Simulation summary

According to HSE06 on r2SCAN geometries, an H atom (neighbours Ga at 1.66 Å (which has 4 O), In at 1.96 Å (5 O); nearest O at 2.58 and 2.58 Å) at an O vacancy holding one H (charge +1; as H on metal; the missing O was bonded to 3 In and 1 Ga; nearest metals Ga at 1.9 Å, In at 2.2 Å, In at 2.5 Å, In at 2.8 Å and In at 3.2 Å) in amorphous oxide of In and Ga in the atomic ratio 1:1 (remark: such values missed their lab check, which had only other elements; a learned potential made the glass) has a ²H quadrupole coupling constant C_Q of 0.063 MHz and a quadrupolar asymmetry parameter η_Q of 0.46.
At the DD-r2SCAN level, nitrogen substituting for oxygen complexed with a hydrogen interstitial in rock-salt magnesia (ground-state structure at each charge state q) (remark: the pair may not be bound; not checked against measurements) shows a (0/2-) CTL above the VBM of 7.60 eV, a d(E_T − E_V)/dp, 0/-2 level of 37 meV/GPa and a d[E_C − ε(0/-2)]/dP of 27 meV/GPa.
At the HSE06 on r2SCAN geometries level, the 4H polytype of SiC (P6₃mc) with aluminum substituted for 6.25% of its carbon atoms (3.0×10²¹ dopants per cm³) (periodically repeated neutral dopants, h site coordinated by 4 Si, r2SCAN lattice constants of the pristine host, site symmetry 3m, no SOC) (remark: not checked against measurements; another form is close in energy, and other methods may prefer it) shows a computed mean energy of the lowest minority-spin impurity band in the gap (above the valence band edge) of 0.76 eV, a computed bottom of the lowest minority-spin impurity band in the gap (above the valence band edge) of 0.11 eV, a computed top of the lowest minority-spin impurity band in the gap (above the valence band edge) of 1.17 eV, a degree of occupation of the lowest minority-spin impurity band in the forbidden gap of 100 %, a share on Al of the lowest minority-spin impurity band in the gap of 20 % and a contribution of the neighbors of Al to the lowest minority-spin impurity band in the gap of 36 %.
According to rev-vdW-DF2//r2SCAN+rVV10, the removal of one surface atom as HfCl4(g) on bare HfO2(001) (monoclinic, rearranged, 5.7 O replaced per nm², 2 Cl added per O removed) (in-plane supercell area: 1.05 nm2) (remark: not checked against measurements; a rebuilt layer, which a real surface needn't reach; an upper bound) has an energy cost of removal at the easiest site found, with any ligands abstracted from the surface of 2.55 eV.
At the HSE06 on r2SCAN geometries (VASP) level, K interstitial at the (111) ISF in germanium (space group Fd-3m, No. 227) (net charge +1, measured from its minimum-energy position in the bulk) (remark: not checked against measurements) shows a relative energy of the site adjacent to 6 germanium atoms at a distance of 1.6 Å from the middle of the fault of -1.258 eV.
At the r2SCAN+rVV10 level, Hf adatom on a free-standing InSe monolayer containing a single top-layer Se vacancy (at its most stable site) (remark: the atom pulls one of the sheet's from its place; a lower state that displaces an atom of the sheet isn't counted) shows an atom height above the monolayer mid-plane of -0.03 Å, a Q_B(Hf) of 1.28 e, a Hirshfeld magnetic moment of Hf of 0.00 Bohr magnetons, a net spin moment of 0 Bohr magnetons, a shortest Hf-In distance of 2.81 Å and a shortest Hf-Se distance of 2.83 Å.
According to rev-vdW-DF2, surface-bound SiH2Br on (10-11)-oriented hexagonal MoSi2 with silicon termination (remark: some starts fell apart, so it may be short-lived) has a shortest Si–Mo bond length between adsorbate and surface of 2.54 Å, a shortest bond between an Si atom of the adsorbate and an Si atom of the surface of 2.83 Å, a maximum Si-H bond length within the adsorbate of 1.53 Å and a Si–Br bond length in the adsorbate of 2.40 Å.
At the DFT (r2SCAN) level, oxygen atom at a regular site near the amorphous HfO2/amorphous InGaZn4O7 interface (6.6 Å into the amorphous InGaZn4O7 from interface 2, total charge +1, reaction: O-H → H on another O, sought towards the channel's middle) (remark: one path at one site in one model; only H's modes are counted; not checked against measurements) shows a ΔZPE of the forward barrier for H of -0.138 eV, a ΔZPE of the forward barrier for D of -0.097 eV, a ZPVE correction to the reverse reaction barrier with H of -0.149 eV, a ZPE correction to the reverse activation energy (D) of -0.106 eV, a ZPE correction to ΔE_rxn with ordinary hydrogen (protium) of 0.012 eV and a ΔE_ZPE (reaction, D) of 0.008 eV.
At the r2SCAN+rVV10 level, (Gd, Ta)-codoped t-HfO2 (P42/nmc) with dopants on 3.12% and 3.12% of cation sites, respectively (stress-free, Hf30GdTaO64 SQS supercell, one configuration) (remark: the atoms moved further after the cell was relaxed, which leaves some stress) shows a mean Gd charge state from Bader partitioning, positive for electron loss of 2.22 e, a mean Hf charge state from Bader partitioning, positive for electron loss of 2.74 e, a mean Ta charge state from Bader partitioning, positive for electron loss of 3.02 e and a mean O charge state from Bader partitioning, positive for electron loss of -1.37 e.
At the HISS level, an O vacancy with an extra NH near the interface between amorphous InGaZnO4 and its amorphous SiO2 overlayer (structural model 2) (0.5 Å into the a-InGaZnO4 from interface 1) (remark: one site in one model; includes a wider rearrangement of the stack; a lower structure may be missing; the passivant doesn't stay bonded at the defect; an unsure charge correction; not checked against measurements) shows an energy cost of removing the bound NH as a free radical when ε_F lies at the valence band maximum (VBM) of amorphous InGaZnO4 of 2.79 eV.
According to DFT (r2SCAN), Pb on C's site in 4H-SiC (space group P63mc) (on the 2b site with 4 Si neighbours at a mean 1.88 Å) (remark: the spin is unsure) has a no. of unpaired electrons for defect charge +1 of 1, a no. of unpaired electrons for defect charge 0 of 0.0 and a local magnetic moment on the Pb atom in charge state +1, within its PAW sphere of 0.22 Bohr magnetons.
According to r2SCAN+rVV10//rev-vdW-DF2, the reaction HMe-amd* → Me-amd* + H* on Al/Ni-terminated NiAl(110) (HMe-amd: N,N'-dimethylacetamidine, Me-amd: N,N'-dimethylacetamidinate) (remark: not checked against measurements) has an energy change of the surface reaction, each species adsorbed on its own of -0.32 eV.
According to PBE0-D3(BJ)//ωB97X-D3(BJ), the gas-phase dissociation AlMe2(dmae) → AlMe(dmae) + CH3 (dmae: 2-dimethylaminoethoxo) (remark: not checked against measurements) has a ΔE_diss(0 K) of 3.54 eV.
According to PBE0-D3(BJ)//ωB97X-D3(BJ), the gas-phase dissociation VO(NH2)2 → VO(NH2) + NH2 (remark: not checked against measurements) has a ΔE_diss(0 K) of 3.99 eV.
At the DD-RSH-CAM level, platinum substituting for titanium in anatase (titania) shows a closest platinum–oxygen distance, charge state +4 of 1.91 Å, an off-center displacement of Pt (charge state +4) of 0.06 Å, a closest platinum–oxygen distance, charge state +3 of 1.90 Å, an off-center displacement of Pt (charge state +3) of 0.05 Å, a closest platinum–oxygen distance, charge state +2 of 1.91 Å and an off-center displacement of Pt (charge state +2) of 0.07 Å.
At the DFT (LDA) level, tetragonal (P42/nmc) Hf0.5Zr0.5O2 with Mg on 3.12% of the cation sites, compensating vacancies on 1.56% of the O sites and uncompensated vacancies on 3.12% of the O sites (stress-free, one quasi-random Zr16Hf15MgO61 cell) (remark: not checked against measurements; the tetragonal cell is distorted, and is tetragonal only on average; the cell is held, and may deform if free) shows a mean optical dielectric constant of 6.05.